{"formula": "pre-reaction complex of the gas-phase ligand exchange SnH(CH₃)₃ + BH₃ → SnH₂(CH₃)₂ + BH₂CH₃", "case": "singlet", "xc": "ωB97X-D3(BJ)", "r_B–C (bond formed during the reaction) [Å]": 3.52, "B-C MBO (bond formed on reaction)": 0.00}
{"formula": "product complex for the gas-phase ligand-exchange reaction WH(CH₃)₅ + BH₃ → WH₂(CH₃)₄ + BH₂CH₃", "case": "singlet", "xc": "ωB97X-D3(BJ)", "r_B–C (bond formed during the reaction) [Å]": 1.57, "B-C MBO (bond formed on reaction)": 1.26}